First-principles data

At the DFT (PBE) level, Se-site Sb (next to 3 W) in Mo3WS6Se2 (P3m1, trigonal) (site fraction 1/6) (remark: doubtful: it includes the strain energy of another functional's geometry) shows a substitutional energy of 2.4 eV. At the optB88-vdW level, Cl substituting for S in CoSbS (P213) (1 in 16) (remark: doubtful: it includes the strain energy of another functional's geometry) shows a substitutional energy of 0.8 eV. According to DFT (PBEsol), Ni-site Co in Al4NiPt3 (R3, rhombohedral) (site fraction 1/4) has a substitutional energy of 0.6 eV. According to SevenNet-l3i5 (machine-learned potential), O-site C in Os2CsO6 (I4_1/amd, tetragonal) (site fraction 1/24) has a substitutional energy of 3.6 eV. According to r2SCAN meta-GGA, Al-site Hg (4-fold site) in magnesium aluminum oxide (R3m, rhombohedral) (site fraction 1/8) (remark: doubtful: it includes the strain energy of another functional's geometry) has a substitutional energy of 8.5 eV. According to PET-OMat-S (machine-learned potential), Si-site Ni in zirconium disilicide (Fddd, orthorhombic) (site fraction 1/24) has a substitutional energy of 1.0 eV. According to DFT (PBEsol), Sb-site S in CuK5Sb2 (R-3m, rhombohedral) ((0001) biaxial strain ε_∥ = +1.2% (ordered-cell indexing), 1 of 8 sublattice sites) (remark: doubtful) has a substitutional energy of -0.5 eV. According to DFT (PBE), Ta substituting for Zr in ZrWAlC (P-6m2) (1 in 8) (remark: doubtful: it includes the strain energy of another functional's geometry) has a substitutional energy of 0.3 eV. According to DFT (PBE), Sb substituting for Si in 3C-SiC (F-43m) (1 in 16) (remark: doubtful: it includes the strain energy of another functional's geometry) has a substitutional energy of 4.2 eV. At the DFT (PBEsol) level, In-site Mg in Al3InPAs3 (Cm, monoclinic) (site fraction 1/4) shows a substitutional energy of 0.3 eV. According to DFT-LDA, C-site P in ZrHfCN (R3m, rhombohedral) (site fraction 1/7) has a substitutional energy of 1.1 eV. According to r2SCAN+rVV10, Si-site As (site 2 of 5) in SnSi5 (P3m1, trigonal) (site fraction 1/20) has a substitutional energy of 0.4 eV. At the DFT (PBE) level, Ti-site Ta (next to 6 Se) in ordered TiS0.5Se1.5 (P3m1, trigonal) (site fraction 1/8) (remark: doubtful: it includes the strain energy of another functional's geometry) shows a substitutional energy of 0.8 eV. According to PBE+D3(BJ), S-site Br (site 2 of 3) in ordered WS0.75Se1.25 (P3m1, trigonal) (site fraction 1/9) has a substitutional energy of 1.8 eV. According to DFT (PBEsol), Si substituting for Sb in GaAlSbAs (R3m) (1 in 7) has a substitutional energy of 0.6 eV. According to DFT-LDA, Al-site Sn in fluorite-type CuAl2 (Fm-3m, cubic) (site fraction 1/16) (remark: doubtful: it includes the strain energy of another functional's geometry) has a substitutional energy of 0.6 eV. At the DFT (PBEsol) level, Ga-site Ge in zinc blende gallium(III) phosphide (site fraction 1/16) (remark: doubtful: it includes the strain energy of another functional's geometry) shows a substitutional energy of 1.6 eV. At the r2SCAN+SOC level, N-site Cl in ordered W0.5Mo0.5N (P6_3/mmc, hexagonal) (site fraction 1/16) (remark: doubtful: it includes the strain energy of another functional's geometry) shows a substitutional energy of 5.0 eV. At the PET-OMat-S+D3(BJ) (machine-learned potential) level, Sn-site Sb in SnSi5C6 (R3, rhombohedral) (site fraction 1/4) shows a substitutional energy of 0.7 eV. At the PET-MAD-S 1.6 (machine-learned potential) level, Si-site P in Si4Ge3C (P-43m, cubic) (site fraction 1/16) shows a substitutional energy of 0.3 eV. At the vdW-DF-cx level, Te-site As in a sheet of Sc2Se2Te (site fraction 1/7) (remark: doubtful: it includes the strain energy of another functional's geometry) shows a substitutional energy of 0.8 eV. At the r2SCAN meta-GGA level, Ga-site Ge (site 1 of 3) in ordered Ga1.5Al0.5O3 (R3, rhombohedral) (site fraction 1/12) shows a substitutional energy of 3.4 eV. According to r2SCAN meta-GGA, Sn-site Sb (site 1 of 2) in Sn4LiNaAs4 (P-1, triclinic) (site fraction 1/12) has a substitutional energy of -0.1 eV. At the DFT (PBE) level, Zn-site Cd in ZnBeO2 (P3m1, trigonal) (site fraction 1/9) shows a substitutional energy of 1.8 eV.